First-principles data

unsupported 6-cation-layer HfO2 (101) slab cleaved from the tetragonal P42/nmc phase, indexed on a 3.6 × 3.6 × 5.2 Å cell, with 2 H2O taken up on each face, doped with 1 Al for Hf and 1 interstitial H per 45 Å² cell, dopants in the second cation layer at the face with the lower vacuum level before doping / PBEsol on r2SCAN+rVV10 geometries (remark: not checked against measurements; the doped film is only metastable) / reaction energy for Al doping that consumes corundum and H2O and yields monoclinic HfO2: 0.540 eV per Al